Simulation summary

SiO$_2$(101) (α-cristobalite, 4.9 single silanols/nm²), band of the Si-O stretch of OH bonded to Si and Y (one mode per cell) at the reacting site before the step Y-O-H* + HfCl4 → Y-O-HfCl3* + HCl (earlier: YCp3 binds at O-H and loses Cp as CpH, then H2O replaces the grafted group's Cp with OH, releasing CpH (twice)), in-plane cell area of 1.6 nm²
functional: DFT (PBEsol)
remark: one OH had gained or lost an atom beforehand, which the equation doesn't show
average interatomic distance in the bonds that stretch: 1.664 Å

NH$_2$/NH-terminated β-Si$_3$N$_4$(0001) (6.0 NH$_2$ nm⁻², 6.0 NH nm⁻²), band of the symmetric Si-N stretch of NH bonded to two Si (mixed with the skeletal bend at Si bonded to C, N and two O; antisymmetric Si-O stretch of O bonded to C and Si; the higher in wavenumber of 2 such; one mode per cell) at the reacting site after the step N-H* + Si(nPr)(OMe)3 → N-Si(nPr)(OMe)2* + MeOH, in-plane cell area of 1.5 nm²
functional: r²SCAN+rVV10
remark: the product may have lower forms
average interatomic distance in the bonds that stretch: 1.725 Å
Cartesian IFC between the bonded atoms in the bond direction: 18.6 eV/Å²
portion of the band attributable to the stated motion: 24 %

(001)-oriented silicon (2×1 surface, bare apart from the active site), band of the Si-H stretch of SiH bonded to Ge and two Si (one mode per cell) at the reacting site after the step SiH2* → SiH* + H* (bridging neighbouring atoms of two dimers in one row (Ge and Ge)), in-plane cell area of 2.4 nm²
functional: r²SCAN+rVV10
remark: the product may have lower forms
average interatomic distance in the bonds that stretch: 1.492 Å
Cartesian IFC between the bonded atoms in the bond direction: 16.2 eV/Å²

amorphous HfO$_2$ with a surface OH density of 6.7 nm⁻², band of the O-H stretch of OH bonded to two Hf (the higher in wavenumber of 2 such; one mode per cell) at the reacting site before the step O-H* + O-HfCl3* → (O)2HfCl2* + HCl (earlier: HfCl4 binds at O-H and loses Cl as HCl), in-plane cell area of 1.2 nm²
functional: rev-vdW-DF2
remark: one small patch, and a learned potential made the glass
average interatomic distance in the bonds that stretch: 0.973 Å